Simulation summary

compound & method & remark & result \\
\hline
atomic Ti on a single ZrS2 sheet (1T polytype, isolated adatom) & r2SCAN+rVV10 & may depend on the cell and k-mesh & minimum adatom–S distance at the TS of the lowest-barrier hop 2.34 Å; vertical distance above the clean surface's outermost atom at the saddle of the minimum-barrier hop 1.14 Å; q_Bader at the saddle point of the easiest hop 1.25 e; adatom local spin magnetic moment, magnitude, by Hirshfeld analysis at the saddle of the minimum-barrier hop 1.96 μB \\
single Ir adatom on a WS2 monolayer & r2SCAN+rVV10 & - & nearest-neighbour distance to S at the preferred adsorption site 2.22 Å; had at the global-minimum site (zero at the clean surface's outermost atom) 1.14 Å; atoms-in-molecules (AIM) charge at the lowest-energy site 0.15 e; adatom local spin magnetic moment, magnitude, by Hirshfeld analysis at the energetically most favorable site 0.63 μB \\